m-HfO$_2$, $\mathrm{Sr_{Hf}}$–$\mathrm{V_{O}}$ complex, charge +1, spin 1/2, on the O site with 3 Hf at a mean 2.08 Å, about C1 symmetry, nucleus: Sr with 7 O at 2.29 to 3.08 Å, part of the defect, 2.34 Å from the atom with the most spin
functional: PBEsol on HSE06 geometries
remark: this charge is never the stable one; the sign means little, as η is near 1
C$_Q$(⁸⁷Sr): 122 MHz